Simulation summary

## AgZn2GaS4 [I-42m]
r²SCAN results
first-stage gravimetric sulfur release capacity: 3.7 %

## YPS4 [P-1]
r²SCAN+rVV10 results
first-stage gravimetric sulfur release capacity: 32.3 %